Simulation summary

[BLYP+D3(BJ)] MgAl2GeN4 (No. 121): calculated largest gap near E_F = 3.687 eV, calculated occupied-unoccupied gap = 3.687 eV
[B3PW91] BaGe3Se4 (No. 6), Se-site Te (site 4 of 4), sublattice concentration 1/16 (remark: doubtful: the cells may differ in a second way, such as a distortion that only some of them made, so their differences needn't come from the stated change): calculated largest gap near E_F = 1.528 eV, calculated occupied-unoccupied gap = 1.528 eV
[RS-DDH] hexagonal delafossite ScCuO2, Cu-site Mn, sublattice concentration 1/8 (remark: doubtful): calculated largest gap near E_F = 1.391 eV [measured: undoped ScCuO2 (phase not stated): optical gap 3.3 eV]
[HSE06] calcium metavanadate (No. 12), vanadium-site Nb, sublattice concentration 1/6: calculated largest gap near E_F = 4.444 eV, calculated occupied-unoccupied gap = 4.444 eV